amorphous SiO₂ with 4.1 OH groups/nm², O atom (in a molecule with no bond to the surface; bonded to H and C; donating an H bond to O) of intact adsorbed EtCOOH, surface concentration Γ = 0.69 nm⁻²; r2SCAN ΔSCF on r2SCAN+rVV10 geometries (remark: its lab check passed, but had no case like this; one small patch, and a learned potential made the glass; the surface is metastable, as it has a lower form); E_B(O 1s) (adsorbate-free surface E_vac = 0, calibrated to one experimental line): 539.20 eV; O 1s relative binding energy (substrate line set to zero): 0.99 eV; O 1s initial-state shift vs. the substrate line: 0.60 eV; final-state (screening) contribution to the O 1s binding energy shift from the substrate line: 0.39 eV